Calculated properties

Formula; Symmetry; Functional; Formation energy from the elements [eV atom⁻¹]
LiPbInO4; Imma; r2SCAN; -1.5
Ba6H8S; R-3; r2SCAN; -0.8